Computed values

crystal  system  functional  remark  transition-state energy (relative to the separated reactants) [eV]  shift of the transition-state energy by the inhibitor (inhibited less uninhibited surface, each at its best site) [eV]
clean (0001) facet of Ru  reaction RuCpEt(CO)2 → Ru(C5H5)Et(CO)* + CO* (RuCpEt(CO)2 = dicarbonyl(cyclopentadienyl)(ethyl)ruthenium) at a full inhibitor layer of butanethiol (bound by BuSH → C4H9S* + ½ H2; 5.7 per nm²), less one molecule per cell,, 1.57 nm² of surface per supercell  r²SCAN+rVV10  not checked against measurements; the inhibitors move aside, over an unknown barrier; the top may be a constrained point on the way into the layer  0.79  3.96